Simulation summary

Compound	System	Theory	Remark	⁷¹Ga quadrupolar coupling constant C_Q [MHz]
amorphous In-Ga-Zn oxide (In:Ga:Zn = 3:2:1)	Ga atom (bonded to 4 O; 3.89 Å from the defect) at an O vacancy (charge 0; the missing O was bonded to 1 In, 1 Ga and 2 Zn; nearest metals In at 1.7 Å, Zn at 1.9 Å, Zn at 2.2 Å, Ga at 2.6 Å and In at 3.6 Å)	LAK on r2SCAN geometries	such values missed their lab check; a learned potential made the glass; includes a lasting rearrangement of the glass	13.2